DFT results

[DFT-HSE06] Ti(CO₃)₂ in P2₁/c, No. 14: calculated least direct gap = 3.47 eV, density = 2.50 g/cm³, energy above competing phases = 38 meV/atom
[DFT-HSE06] CuAu-I In₀.₅Al₀.₅As: calculated least direct gap = 1.46 eV, density = 4.75 g/cm³, energy above competing phases = 14 meV/atom
[DFT-HSE06] ZnBeGe₂N₄ in Pc, No. 7: calculated least direct gap = 3.97 eV, calculated band gap with spin-orbit coupling = 3.97 eV
[DFT-HSE06] Li₄Zr₃O₈ in P2/c, No. 13: calculated least direct gap = 5.49 eV, calculated band gap with spin-orbit coupling = 5.42 eV